Co3Cd2 (P4/mmm, tetragonal) by MGGAC => net magnetization 1.05 μB/atom
Ba6Re2N6O (R-3, rhombohedral), (0001) biaxial strain, ε = +1.6% by SOGGA => net magnetization 0.00 μB/atom